Calculated properties

MgHgTe2 [Pmn21], (100) surface, 6.9 Å film by DFT-r2SCAN → electron affinity χ 3.7 eV
RbKCaH4 (rubidium potassium calcium hydride) [I4mm], (1 0 0) facet, t_film = 11.0 Å by HSE12s → electron affinity χ 0.7 eV